Calculated properties

gas-phase reaction HfCpCl3 + cyclo[OSiH2OSiH2] → Hf(OSiH2OSiH2Cl)CpCl2, second reactant: a molecular model of a siloxane ring of two Si; surface modeled: silica; ωB97X-D3(BJ); Hirshfeld charge on the Hf in the product: 0.64 e; Hirshfeld charge on the Si at the reaction site in the product: 0.43 e
gas-phase reaction HfCpCl3 + cyclo[OSiH2OSiH2] → Hf(OSiH2OSiH2(cyclo[CHCHCHCHCH]))Cl3, second reactant: a molecular model of a siloxane ring of two Si; surface modeled: silica; ωB97X-D3(BJ); Hirshfeld charge on the Hf in the product: 0.70 e; Hirshfeld charge on the Si at the reaction site in the product: 0.42 e